Task: estimate the binary-encounter-Bethe (BEB) theory on Hartree-Fock orbitals with an ωB97M-V threshold result for gaseous Ta(NtBu)F (name: (tert-butylimido)fluorotantalum) (remark: not checked against measurements; Hartree-Fock's electronic state may differ from DFT's; spin-contaminated).
Answer: peak total electron-impact ionisation cross-section 18.3 Å² and electron energy E_max at peak ionization cross section 75 eV